Computed values

[r²SCAN-L] Mg4ZnO5 (space group C2/m), element: O: mean ¹⁷O NMR shielding constant = 212 ppm, spread of ¹⁷O σ_iso over crystallographic sites = 26 ppm